When As1 Bi2 Cd6 Ti15 in Fmmm is calculated with DFT-PBEsol, the incompressibility is 112 GPa.

We ran vdW-DF2 on Pb2AlNbO6 in Fm-3m (on the lattice of Ba2AlNbO6) and found that its incompressibility is 128 GPa.

When Ag1 Cu6 Ni1 in P2/m is calculated with EAM (force field), the incompressibility is 114 GPa.

We ran DFT-r2SCAN on Al4 Ba2 Cu1 Pt1 in Amm2 and found that its incompressibility is 54 GPa.